Calculated properties

We ran AM05 on the V₅MoMn₄ (110) surface (P4/mmm) (d_slab = 8.1 Å) (remark: doubtful: it includes the strain energy of another functional's geometry) and found that its surface energy per unit area is 3.36 J m⁻². When the Sn_Cu defect in Pt₇Cu (Fm-3m) (1 in every 4 substituted) is calculated with DFT (r2SCAN) (remark: doubtful), the mean density of states in a window of roughly ±0.4 eV centred on EF is 1.044 states/eV per atom. We ran r²SCAN+D3(BJ)-ATM on the Sn_In defect in InPO₄ (indium orthophosphate) (I4₁/amd) (1 in every 6 substituted) (remark: doubtful: the moment doesn't fit the electron count, so bands are partly filled on this k-mesh) and found that its calculated largest eigenvalue gap in the neighborhood of the Fermi level is 2.196 eV and its calculated energy separation between the highest filled and lowest empty states is 0.000 eV. Experimentally, undoped InPO4 (orthorhombic, Cmcm) has a band gap of 4.5 eV. When the neutral As_Nb defect (site 2 of 2) in Nb₄AlC₂As (P-6m2) (pure-element reservoirs, 32-atom supercell) is calculated with DFT (PBEsol), the ΔEf is 4.22 eV. We ran hybrid DFT (HSE06) on the D019 Co₃Pt (0001) surface (d_slab = 6.1 Å) (remark: doubtful: it includes the strain energy of another functional's geometry) and found that its surface energy per unit area is 1.27 J m⁻². We ran DFT (PBEsol) on the (11-20) surface of SrCaAg2As2 (P-3m1) (4.5 Å film) and found that its conduction band minimum below the vacuum level is 3.34 eV. We ran rVV10 on the neutral v_Ag defect (site 1 of 2) in Y₄AuAg₃ (P4/mmm) (32 atoms per supercell) and found that its mean density of states in a window of roughly ±0.4 eV centred on EF is 0.858 states/eV per atom. We ran DFT (r2SCAN) on the (100) surface of Li2O (P42/mnm) (10.7 Å film) and found that its conduction band minimum below the vacuum level is 0.80 eV. We ran DFT (r2SCAN) on the neutral Al_Ga defect (site 1 of 2) in InGa₂Al₅P₈ (Pm) (pure-element reservoirs, 32-atom supercell) and found that its ΔEf is -0.47 eV. We ran MGGAC on a (111)-oriented slab of MoO₂ (molybdenum(IV) oxide) (~8 Å thick, outermost O replaced by S) (remark: doubtful) and found that its ionisation energy is 6.12 eV. When MgMnAu₂ (P4/mmm) is calculated with DFT (PBEsol) (remark: without LO-TO splitting), the highest optical phonon frequency at Γ is 253 cm-1. When the Sc₄Ru₃Co (100) surface (I4/mmm) (d_slab = 4.4 Å) is calculated with DFT (r2SCAN), the magnetic moment per atom is 0.31 μ_B/atom. We ran DFT (r2SCAN) on the (010) facet of GdSi (gadolinium monosilicide) (Pnma) (d_slab = 5.8 Å) and found that its magnetic moment per atom is 3.73 μ_B/atom. When Sr2Pt4NiGe3 (P-4m2) is calculated with hybrid DFT (HSE06), the formation enthalpy is -0.75 eV atom⁻¹. When the hexagonal magnesium diboride (10-11) surface (d_slab = 12.7 Å) is calculated with hybrid DFT (HSE06), the calculated bandgap energy is 0.00 eV. When bulk MgB2 (P6/mmm) is measured, the band gap is 0 eV (a metal, no gap). We ran MS-PBEl on the Mg₄In₅Ga (001) surface (P-1) (d_slab = 13.5 Å) (remark: doubtful) and found that its mean density of states in a window of roughly ±0.2 eV centred on EF is 0.378 states/eV per atom.